Computed values

Ti2WAl2 (C2/m), -1.2% biaxial strain in the (001) plane by GGA-PBEsol -> volume 15.4 Å³ per atom
CaLaAuGa (F$\bar{4}$3m) by SCAN+rVV10 -> volume 24.9 Å³ per atom
Pb2Sn2SeS3 (Cmmm), -0.5% uniaxial strain along [001] by r²SCAN -> volume 26.3 Å³ per atom
carbon diselenide (CSe$_{2}$) (Pnma) by r2SCAN+D3(BJ) -> volume 29.2 Å³ per atom
CdHg3S4 (R3m), +1.6% uniaxial strain along [1-100] by GGA-PBEsol -> volume 25.4 Å³ per atom
TaSiC$_{2}$ (R3m) by DFT-LDA -> volume 12.3 Å³ per atom
GaAl$_{3}$P$_{2}$As$_{2}$ (Amm2), under biaxial strain of -1.6% in the (010) plane by PET-OMat-S (machine-learned potential) -> volume 21.7 Å³ per atom
GdCdAsO (P4/nmm), under biaxial strain of -1.6% in the (001) plane by GGA-PBEsol -> volume 18.3 Å³ per atom